DFT results

Within r2SCAN+rVV10, a free-standing (011) film of 8 cation layers cut from polar orthorhombic (Pca21) Hf0.5Zr0.5O2 (polar axis c, Hf and Zr in alternate planes, with 3 × (O replaced by NH) on each face per 37 Å² cell) (remark: not checked against measurements; it may have no barrier to the lower form; sensitive to the arrangement of H; only metastable; the k-mesh can miss a band edge) is found to have a depth of the bulk conduction band minimum below the vacuum level of the negative polar face of 1.05 eV.